DFT results

compound & symmetry & case & method & remark & result & experiment \\
\hline
B2 RuAl & Pm-3m & -4.5% uniaxial strain along [001], other dimensions held & PBEsol & - & minimum optical phonon frequency ω$_{min}$ at the Γ point (imaginary modes negative) 343.6 cm^-1 & - \\
wurtzite ZnSe & P6$_3$mc & (0001) in-plane biaxial strain of +2% & Stillinger-Weber (force field) & - & minimum optical phonon frequency ω$_{min}$ at the Γ point (imaginary modes negative) 73.57 cm^-1 & - \\
Li2SbBiO6 & R3 & - & MACE-MPA-0 (machine-learned potential) & - & minimum optical phonon frequency ω$_{min}$ at the Γ point (imaginary modes negative) 103.2 cm^-1 & - \\
anatase TiO$_2$ & - & shear strain of +3% between the [110] and [001] directions & PBEsol & doubtful: the differences between the cells may be largely numerical noise or rounding & minimum optical phonon frequency ω$_{min}$ at the Γ point (imaginary modes negative) 139.3 cm^-1 & - \\
GaS & - & free-standing 2D crystal & MACE-MPA-0 (machine-learned potential) & - & minimum optical phonon frequency ω$_{min}$ at the Γ point (imaginary modes negative) 70.81 cm^-1 & - \\
α-HgI$_2$ & P4$_2$/nmc & (001) in-plane biaxial strain of -1.2% & PBE+D3(BJ) & - & minimum optical phonon frequency ω$_{min}$ at the Γ point (imaginary modes negative) 13.45 cm^-1 & - \\
ordered In$_{0.75}$Ga$_{0.25}$P$_{0.25}$As$_{0.75}$ & Pmm2 & - & WC & - & minimum optical phonon frequency ω$_{min}$ at the Γ point (imaginary modes negative) 43.47 cm^-1 & - \\
NiSi2 & Fm-3m & -1% uniaxial strain along [001] & revPBE & - & minimum optical phonon frequency ω$_{min}$ at the Γ point (imaginary modes negative) 301.2 cm^-1 & - \\
HfSnS2Se2 & P3m1 & - & r2SCAN+D3(BJ) & - & minimum optical phonon frequency ω$_{min}$ at the Γ point (imaginary modes negative) 19.52 cm^-1 & - \\
Hg3S2Se & P3m1 & at 4 GPa & PBE & - & minimum optical phonon frequency ω$_{min}$ at the Γ point (imaginary modes negative) 13.60 cm^-1 & - \\
MoSSe & P6$_3$mc & (0001) in-plane biaxial strain of +2.4% & MACE-MPA-0+D3(BJ) (machine-learned potential) & - & minimum optical phonon frequency ω$_{min}$ at the Γ point (imaginary modes negative) 22.17 cm^-1 & - \\
ordered Cd$_{0.25}$Hg$_{0.25}$Zn$_{0.5}$S & P3m1 & (10$\bar{1}$0) in-plane biaxial strain of +1% & SevenNet-l3i5+D3(BJ) (machine-learned potential) & - & minimum optical phonon frequency ω$_{min}$ at the Γ point (imaginary modes negative) 29.54 cm^-1 & - \\
ordered Mg$_{0.5}$Zn$_{0.5}$S$_{0.25}$Se$_{0.75}$ & P3m1 & (0001) in-plane biaxial strain of -0.5% & PBEsol & - & minimum optical phonon frequency ω$_{min}$ at the Γ point (imaginary modes negative) 39.55 cm^-1; average ε$_∞$ 5.703; static refractive index n(0) averaged over directions 2.388 & - \\
H$_2$SnMoO$_6$ & R$\bar{3}$ & - & SevenNet-l3i5 (machine-learned potential) & - & minimum optical phonon frequency ω$_{min}$ at the Γ point (imaginary modes negative) -1514 cm^-1 & - \\
CsBiF$_4$ & R$\bar{3}$m & - & r2SCAN & doubtful: two programs disagree under PBEsol & minimum optical phonon frequency ω$_{min}$ at the Γ point (imaginary modes negative) -30.93 cm^-1 & - \\
K$_3$TaO$_8$ & I$\bar{4}$2m & - & PBEsol & - & minimum optical phonon frequency ω$_{min}$ at the Γ point (imaginary modes negative) 27.17 cm^-1; average ε$_∞$ 2.745; static refractive index n(0) averaged over directions 1.657; refractive index difference n$_e$ − n$_o$ 0.011 & - \\
ZrNCl & - & sheet, -1.5% uniaxial strain in its plane, at right angles to a shortest lattice vector & SevenNet-0 (machine-learned potential) & - & minimum optical phonon frequency ω$_{min}$ at the Γ point (imaginary modes negative) 98.51 cm^-1 & - \\
TiS & P6$_3$/mmc & +3% uniaxial deformation along [11$\bar{2}$0] & vdW-DF-C09 & - & minimum optical phonon frequency ω$_{min}$ at the Γ point (imaginary modes negative) 243.3 cm^-1 & - \\
Ca$_3$Zr$_3$In$_2$N$_2$ & P$\bar{4}$m2 & - & PET-MAD-S 1.6 (machine-learned potential) & - & minimum optical phonon frequency ω$_{min}$ at the Γ point (imaginary modes negative) 88.39 cm^-1 & - \\
InF$_3$ & R$\bar{3}$c & - & PBE & - & minimum optical phonon frequency ω$_{min}$ at the Γ point (imaginary modes negative) 95.13 cm^-1; average ε$_∞$ 2.271; static refractive index n(0) averaged over directions 1.507; refractive index difference n$_e$ − n$_o$ 0.012 & refractive index = 1.453 (at 589 nm, only one index listed) \\
ordered Mg$_{0.5}$Zn$_{0.5}$H$_2$O$_2$ & P2/m & (100) in-plane biaxial strain of -1.2% & PBE+D3(BJ) & - & minimum optical phonon frequency ω$_{min}$ at the Γ point (imaginary modes negative) 147.9 cm^-1; average ε$_∞$ 2.992; static refractive index n(0) averaged over directions 1.730 & - \\
AgP2 & P21/c & +4.5% shear strain between [001] and [010] & SevenNet-0 (machine-learned potential) & - & minimum optical phonon frequency ω$_{min}$ at the Γ point (imaginary modes negative) 33.85 cm^-1 & - \\
ordered Sn$_{0.5}$Ge$_{0.5}$Se$_2$ & Cmmm & - & MACE-MPA-0 (machine-learned potential) & doubtful: it relaxed to a cell whose proportions differ from the given one's by over 8% & minimum optical phonon frequency ω$_{min}$ at the Γ point (imaginary modes negative) -57.96 cm^-1 & - \\
rhombohedral ErNbO₂ & R-3m & - & MACE-MPA-0 (machine-learned potential) & - & minimum optical phonon frequency ω$_{min}$ at the Γ point (imaginary modes negative) 93.41 cm^-1 & - \\
SnSiC2 & P-4m2 & +1.5% biaxial strain in the (110) plane & MACE-MPA-0 (machine-learned potential) & - & minimum optical phonon frequency ω$_{min}$ at the Γ point (imaginary modes negative) 195.1 cm^-1 & - \\
HfZr2SiO8 & C2/m & - & PBEsol & - & minimum optical phonon frequency ω$_{min}$ at the Γ point (imaginary modes negative) 35.39 cm^-1; average ε$_∞$ 4.838; static refractive index n(0) averaged over directions 2.200 & - \\
Li$_2$Cu$_2$WS$_4$ & I$\bar{4}$2m & - & PET-OMat-S (machine-learned potential) & - & minimum optical phonon frequency ω$_{min}$ at the Γ point (imaginary modes negative) 67.43 cm^-1 & - \\
ordered W$_{0.75}$Mo$_{0.25}$O$_2$ & P$\bar{6}$m2 & - & r2SCAN+rVV10 & - & minimum optical phonon frequency ω$_{min}$ at the Γ point (imaginary modes negative) 17.27 cm^-1 & - \\
YNi2B2Ge & I4/mmm & - & PET-OMat-S (machine-learned potential) & - & minimum optical phonon frequency ω$_{min}$ at the Γ point (imaginary modes negative) -93.23 cm^-1 & - \\
InAlO$_3$ & Cm & - & PBE & - & minimum optical phonon frequency ω$_{min}$ at the Γ point (imaginary modes negative) 40.43 cm^-1; average ε$_∞$ 4.161; static refractive index n(0) averaged over directions 2.040 & - \\
ordered Ga$_{0.5}$Al$_{0.5}$BN$_2$ & Amm2 & - & SevenNet-l3i5+D3(BJ) (machine-learned potential) & - & minimum optical phonon frequency ω$_{min}$ at the Γ point (imaginary modes negative) 184.4 cm^-1 & - \\
Se & P3$_1$21 & - & SCAN & doubtful: it relaxed to a cell whose proportions differ from the given one's by over 8% & minimum optical phonon frequency ω$_{min}$ at the Γ point (imaginary modes negative) 99.62 cm^-1 & - \\